compound & symmetry & case & measured & theory & result \\
\hline
zinc-blende CdSe & F-43m & (110) surface, 10.7 Å film & bulk CdSe (zincblende, F-43m): band gap = 1.71 eV & HSE06 & calculated min. direct gap 2.189 eV \\
tetragonal KLaTi2O6 & I-42m & - & - & GGA-PBE & cell parameter a 5.534 Å; unit-cell parameter c 7.939 Å; density 5.050 g/cm^3; mean nearest-neighbor separation 2.104 Å; minimum distance between any two atoms 1.980 Å \\
tetragonal Au3CuIn2 & P4mm & (110)-oriented surface, 10.0 Å thick layer & - & SevenNet-0 (machine-learned potential) & surface energy σ 0.4 J m⁻² \\
Nb3Al8 & C2/m & Ge substituting for Al (site 2 of 4), 1 in 24 & - & GGA-PBE & cell parameter a 9.537 Å; length of lattice vector b 3.819 Å; unit-cell parameter c 10.03 Å; average distance from the dopant site to its 12 nearest neighbors 2.845 Å; change in average atomic volume 0.046 % \\